First-principles data

## GeBiTe3 (space group R-3, rhombohedral), +4.5% uniaxial deformation along [1-100]
DFT (LDA) results
strain energy: 8.071 meV/atom
uniaxial stress (tension positive): 1.769 GPa